{"formula": "HfCl4 adsorption on the bare tetragonal-phase SrTiO3(001) slab, SrO termination", "case": "coverage 0.83 per nm², intact", "xc": "HSE06-D3//r²SCAN+rVV10", "remark": "not checked against measurements; the real surface's reconstruction is left out; a bond of the surface opens", "ΔE_ads (negative means binding) [eV]": -5.00}
{"formula": "N_O in amorphous In-Ga-Zn-O (In:Ga:Zn = 3:2:1)", "case": "at an O site originally bonded to Ga at 1.97 Å, In at 2.12 Å, In at 2.19 Å, In at 2.22 Å", "xc": "HSE06 (relaxed in HSE06)", "remark": "a learned potential made the glass; not checked against measurements, and a related check on crystals missed; one site in one model", "ΔE for filling V_O with ½N2 (q = 0 → -1, EF = E_CBM, negative if favorable) [eV]": 0.40, "ΔE for filling V_O with ½N2 (q = +2 → -1, EF = E_CBM, negative if favorable) [eV]": 0.45}
{"formula": "H-decorated O vacancy near the interface of amorphous Al2O3 on amorphous InGaZn4O7", "case": "0.1 Å into the amorphous Al2O3 from interface 1", "xc": "HISS", "remark": "one site in one model; a nearby site is lower; a lower state of another sort isn't counted; a lower structure may be missing; the passivant doesn't stay bonded at the defect; includes a wider rearrangement of the stack; its depth differs with its charge; not checked against measurements", "dissociation energy for release of a free H atom, defect charge q = +2 in both initial and final states [eV]": 0.62}
{"formula": "isolated slab with 6 metal-atom layers built from bulk ferroelectric Pca21 Hf0.5Zr0.5O2 in the (010) orientation", "case": "polar axis c, Hf and Zr in alternate planes, at -3% biaxial strain, bare", "xc": "LDA on r²SCAN+rVV10 geometries", "remark": "not checked against measurements", "specific surface energy (mean of both faces, relative to the equally strained crystal) [J/m^2]": 2.3, "formation energy from unstrained monoclinic (P21/c) bulk [meV per cation]": 660.9, "energy of the equally strained parent crystal relative to the unstrained bulk monoclinic (P21/c) phase [meV per cation]": 75.8, "absolute vacuum-level difference between the two surfaces [eV]": 0.00}
{"formula": "gas-phase dissociative electron attachment e⁻ + InMeI2 → InI2 + CH3⁻", "xc": "ωB97M-V//ωB97X-D3(BJ)", "remark": "not checked against measurements", "thermodynamic threshold (T = 0 K) [eV]": 2.49}
{"formula": "otherwise clean Si(001)-2×1", "case": "reaction CH3* + H* → CH4(g) (recombinative desorption) at the two atoms of one dimer (Ge-CH3 and Ge-H), 2.36 nm² cell", "xc": "RPBE//r²SCAN+rVV10", "remark": "r2SCAN+rVV10 missed its lab check on barriers; a higher saddle may lie on the way; other bonds change too; the surface rearranged as it relaxed", "activation energy Ea [eV]": 2.03, "reverse barrier height with respect to the products in their adsorbed state [eV]": 1.63}
{"formula": "CH2OH on EtCp-precovered Ru(0001) (1.3 EtCp/nm²)", "case": "1.59 nm² cell", "xc": "rev-vdW-DF2", "net Bader charge of the adsorbate [e]": -0.31, "ΔWF on adsorption [eV]": -0.18, "highest harmonic wavenumber of the adsorbate [cm^-1]": 3420}
{"formula": "the aqueous reaction HF + GeF(OH)2(SiH3) → GeF2(OH)2 + SiH4", "case": "undissociated molecules at 1 mol/L in pure water, no explicit solvent", "xc": "LC-ωPBE-D3(BJ)/SMD//B3LYP-D4", "remark": "checked against only a few measurements; the continuum hydrates HF too weakly", "reaction free energy at 25 °C [kJ mol⁻¹]": -30.2}